Q: What does r2SCAN give for a Ga atom (bonded to 4 O; to 5 O without the defect; 3.47 Å from the defect) at an O vacancy (charge +2; the missing O was bonded to 3 Ga; nearest metals Ga at 1.9 Å, Ga at 1.9 Å, Ga at 2.0 Å, Ga at 3.1 Å and Ga at 3.2 Å) in amorphous Ga$_2$O$_3$ (remark: such values missed their lab check; a learned potential made the glass)?
A: The ⁷¹Ga quadrupole coupling constant (C_Q) is 26.6 MHz and the quadrupole asymmetry parameter η is 0.09.

Q: What does rev-vdW-DF2 give for the band of the Ge-H stretch of GeH bonded to three Ge (4 modes per cell) at the reacting site after the step Ge-H* + Hf(NMe2)4 → Ge-Hf(NMe2)3* + HNMe2 on Ge(111), with one H on each top Ge atom (1.2 nm² cell) (remark: not checked against measurements; the product may have lower forms)?
A: The infrared band strength per cell for out-of-plane polarisation is 85 km/mol.

Q: What does r2SCAN give for TaAl3 (I4/mmm) (D022 structure, in biaxial tension in (110), equal strains in the plane, free along its normal) (remark: past the first instability in r2SCAN)?
A: The tension-positive in-plane direct stress along [001] at the highest stress reached is 26.6 GPa, the normal stress σ acting in the plane at 90° to [001], at the highest point of the stress-strain curve (σ > 0 in tension) is 25.3 GPa, the minimum Ta–Al distance at maximum stress among atoms that are neighbors in the unstrained crystal is 2.62 Å, the longest Ta-Al distance at maximum stress among pairs that are neighbours in the undeformed lattice is 3.25 Å, the smallest aluminum–aluminum separation at maximum stress between atoms that were neighbours at zero strain is 2.62 Å and the max. Al-Al interatomic distance at max. stress (zero-strain neighbor list) is 3.25 Å.

Q: What does r2SCAN+rVV10 give for a Cl atom (bonded to Ta; Cl-Ta 2.31 Å; one of 3 alike) of intact adsorbed TaCl5 on p(2×2) asymmetric-dimer phase of clean Si$_{0.5}$Ge$_{0.5}$(100) (adsorbed at a surface density of 0.82 × 10¹⁴ per cm²) (remark: one random arrangement of the alloy; partly dissociated, with a bond stretched by over 18%)?
A: The z coordinate relative to the highest non-hydrogen atom of the slab without adsorbate is 2.1 Å.

Task: estimate the DD-PBE0 on HSE06 geometries result for the Hf–Zr complex (Hf$_{Al}$–Zr$_{Al}$) in w-AlN (charge +1, spin 1/2, about C1 symmetry, nucleus: Zr with 4 N at 2.04 to 2.10 Å, part of the defect and with the most spin) (remark: hardly checked against measurements for such a metal; the orbital term is left out, and may be large; the isotropic part lacks core polarization).
Answer: Zr-91 spin-dipolar hyperfine constant A$_{dip}$ (A∥ = A$_{iso}$ + 2A_dip) -27.1 MHz

Task: estimate the r2SCAN result for oxygen substituted for carbon near the interface of SiO$_2$ with the (11$\bar{2}$0) face of 4H-SiC (2.5 Å into the 4H-SiC from interface 1) (remark: one site in one model; the same calculation in HSE06 missed its lab check).
Answer: defect level (+1/0) above E$_V$ of 4H-SiC 1.00 eV

Task: estimate the RPBE at r2SCAN's lattice result for the S–H complex (S$_{P}$–H$_{i}$) in zinc-blende InP (charge 0, C3v symmetry, local vibrational mode: the 2nd highest of 4 found about its light atoms, a bend or wag of H across its bond to In, 2-fold degenerate) (remark: the structure may be metastable in r2SCAN).
Answer: harmonic wavenumber for a supercell of 64 lattice sites with single-k-point sampling 705 1/cm

Q: What does RPBE at r2SCAN's lattice give for the Ga–H complex (Ga$_{As}$–H$_{i}$) in cubic GaAs (charge -1, Cs symmetry, local vibrational mode: the highest of 3, an asymmetric Ga-H-Ga stretch) (remark: the cell may be too small; rough, as the stretch pulls hard on its neighbours)?
A: The harmonic wavenumber for a supercell of 64 lattice sites with single-k-point sampling is 1606 1/cm.